Calculated properties

crystal; space group; case; method; remark; electron affinity [eV]
Hf4Se4Te3S; P3m1; sheet, 2 layers; r²SCAN; doubtful; 4.99
HfSiO4 (110); #216; 8.7 Å film; vdW-DF-cx; -; 4.85
AlGa3As3Sb (010); #8; 10.2 Å film; HSE06@PBE; -; 4.04
CoCuSr4N4 (100); #12; 18.6 Å film; r²SCAN; -; 1.74